Computed values

compound; case; method; distance between the W and C atoms of the bond being broken [Å]; bond order (Mayer) of the W–C bond undergoing cleavage; distance between the Si and N atoms of the bond being broken [Å]; bond order (Mayer) of the Si–N bond undergoing cleavage; d(W–N) of the forming bond [Å]; MBO of the forming W–N bond
the transition state of the gas-phase ligand exchange W(CH3)6 + SiH3N(CH3)2 → W(N(CH3)2)(CH3)5 + SiH3CH3; singlet path; ωB97X-D3(BJ); 2.44; 0.50; 1.91; 0.68; 2.24; 0.49